First-principles data

beta-Ga2O3 in C2/m, no. 12, As on the Ga site (As_{Ga}), Ga site in a shell of 6 O, mean radius 2.00 Å, charge states +1 and 0 with net moments of 1 μB and 0 μB respectively, the +1 state being metastable / HISS (remark: one charge is never the lowest (negative U); the host also self-traps holes; such values missed their lab check) / vertical emission energy if radiative (hole capture at charge 0): 1.72 eV / vertical photoionization energy (hole release from charge +1): 4.69 eV
baddeleyite (ZrO2), Se on the O site (Se_{O}), O site in a shell of 3 Zr, mean radius 2.09 Å, charge states +4 and +3 with net moments of 0 μB and 1 μB respectively, the +4 state being metastable / HISS (remark: it has rearranged away from the named sites; one charge is never the lowest (negative U); the host also self-traps holes; such values missed their lab check) / vertical emission energy if radiative (hole capture at charge +3): 0.32 eV / vertical photoionization energy (hole release from charge +4): 4.40 eV
wurtzite GaN, Ca on the Ga site complexed with Mn on the Ga site (Ca_{Ga}–Mn_{Ga}), μ_tot(q = 0) = 3 μB, μ_tot(q = -1) = 4 μB / HISS (remark: such values missed their lab check) / vertical emission energy if radiative (electron capture at charge 0): 1.93 eV / vertical photoionization energy (electron release from charge -1): 3.36 eV / vertical emission energy if radiative (hole capture at charge -1): 0.70 eV / vertical photoionization energy (hole release from charge 0): 2.12 eV
zinc-blende GaAs in F-43m, Sb on Ga's site, net spin 0 μB at charge +2 and 1 μB at charge +1 / HISS (remark: such values missed their lab check) / vertical emission energy if radiative (electron capture at charge +2): 0.52 eV / vertical photoionization energy (electron release from charge +1): 0.92 eV / vertical emission energy if radiative (hole capture at charge +1): 0.80 eV / vertical photoionization energy (hole release from charge +2): 1.20 eV
rutile GeO2, Fe on the Ge site (Fe_{Ge}), spin magnetic moments of 4 and 5 μB in charge states 0 and -1, respectively, metastable in charge state 0 / DD-r²SCAN (remark: such values missed their lab check) / vertical emission energy if radiative (electron capture at charge 0): 2.65 eV / vertical photoionization energy (electron release from charge -1): 4.71 eV / vertical emission energy if radiative (hole capture at charge -1): 0.29 eV / vertical photoionization energy (hole release from charge 0): 2.35 eV
monoclinic HfO2 in P21/c, no. 14, Sn on the Hf site complexed with Ta on the Hf site (Sn_{Hf}–Ta_{Hf}), spin magnetic moments of 0 and 1 μB in charge states -1 and -2, respectively, metastable in charge state -1 / DD-r²SCAN (remark: such values missed their lab check) / vertical emission energy if radiative (electron capture at charge -1): 0.33 eV / vertical photoionization energy (electron release from charge -2): 2.17 eV
4H-SiC in P63mc, P on C's site next to interstitial C, on the hexagonal site of C, net spin 1 μB at charge 0 and 0 μB at charge -1 / hybrid DFT (HSE06) (remark: such energies were too low in their lab check) / vertical emission energy if radiative (electron capture at charge 0): 0.46 eV / vertical photoionization energy (electron release from charge -1): 1.25 eV / vertical emission energy if radiative (hole capture at charge -1): 1.89 eV / vertical photoionization energy (hole release from charge 0): 2.68 eV
zinc-blende GaP in F-43m, no. 216, Hf on the Ga site (Hf_{Ga}), μ_tot(q = +1) = 0 μB, μ_tot(q = 0) = 1 μB / HISS (remark: such values missed their lab check) / vertical emission energy if radiative (electron capture at charge +1): 0.70 eV / vertical photoionization energy (electron release from charge 0): 0.91 eV / vertical emission energy if radiative (hole capture at charge 0): 1.64 eV / vertical photoionization energy (hole release from charge +1): 1.84 eV
low quartz (SiO2), S on the O site complexed with Zr on the Si site (S_{O}–Zr_{Si}), μ_tot(q = +1) = 1 μB, μ_tot(q = 0) = 0 μB / DFT (r2SCAN) (remark: it has rearranged away from the named sites; such energies were too low in their lab check) / vertical emission energy if radiative (electron capture at charge +1): 3.76 eV / vertical photoionization energy (electron release from charge 0): 6.53 eV / vertical emission energy if radiative (hole capture at charge 0): 0.07 eV / vertical photoionization energy (hole release from charge +1): 2.84 eV
hexagonal La2O3 in P-3m1, no. 164, C on the O site (C_{O}), μ_tot(q = 0) = 2 μB, μ_tot(q = -1) = 1 μB / DD-r²SCAN (remark: the host also self-traps holes; such values missed their lab check) / vertical emission energy if radiative (hole capture at charge -1): 2.80 eV / vertical photoionization energy (hole release from charge 0): 4.32 eV
c-In2O3, Os on the In site (Os_{In}), In site in a shell of 6 O, mean radius 2.18 Å, charge states +3 and +2 with net moments of 2 μB and 3 μB respectively, the +3 state being metastable / DD-r²SCAN (remark: such values missed their lab check) / vertical emission energy if radiative (electron capture at charge +3): 2.02 eV
rutile TiO2 in P42/mnm, Ir on Ti's site, net spin 2 μB at charge +1 and 1 μB at charge 0 / DD-r²SCAN (remark: depends on the cell's size; the host also self-traps holes; such values missed their lab check) / vertical emission energy if radiative (hole capture at charge 0): 0.90 eV / vertical photoionization energy (hole release from charge +1): 2.29 eV